Calculated properties

Q: What does r²SCAN give for CsBaFe4As4 (P4/mmm)?
A: The enthalpy of formation is -0.52 eV per atom.

Task: estimate the r²SCAN result for ScGa2 (Imma).
Answer: mean energy for a set of vacant lattice sites 1.22 eV

Task: estimate the GGA-PBEsol result for P4 Pt1 Sr3 (Immm).
Answer: calculated bandgap energy 0.00 eV

Task: estimate the G0W0@r²SCAN result for monazite-type SrSeO4 (start: r²SCAN).
Answer: smallest direct energy gap from single-shot GW with r²SCAN orbitals and eigenvalues 7.42 eV and ΔEg (direct minus fundamental, G0W0 from r²SCAN) 0.03 eV

Q: What does r²SCAN give for Al1 O3 Sm1 (Pnma) (remark: 4f levels left out)?
A: The calculated bandgap energy is 5.17 eV.

Q: What does r²SCAN give for the (10-11) surface of hexagonal PdTe?
A: The WF is 4.82 eV.

Q: What does the study of adsorption in HSE06+D4 (starting from r²SCAN's structures) give for the (301) surface of La2 Mg1 Ru2 (P4/mbm) (remark: on one of two sides that nearly tie)?
A: The ΔE_ads of H (HSE06-D4) is -1.037 eV.

Q: What does r²SCAN+rVV10 give for the H_i defect in La3 Pd4 (R-3)?
A: The binding energy of a single interstitial H atom is 0.25 eV, the volume change on inserting one H atom is 4.0 Å^3 and the M_tot(host cell + one H atom) − M_tot(host cell) is 0.00 Bohr magnetons.

Task: estimate the r²SCAN+rVV10 result for the Va_S^{×} defect in Hf4 K1 S8 (R-3m) (μ_S at the S-rich limit).
Answer: energy of formation 4.43 eV

Q: What does r²SCAN give for the (0001) surface of SrNi3Ge2 (P63/mmc) (no spin)?
A: The WF is 2.48 eV.

Q: What does RPA, on RPBE's structures give for the (001) surface of B2 Co2 Th1 (I4/mmm)?
A: The RPA adsorption energy of CO is -2.32 eV.

Q: What does r²SCAN+rVV10 give for the (010) surface of O3 Rb4 Sn1 (Pbca)?
A: The surface energy σ is 0.29 J/m².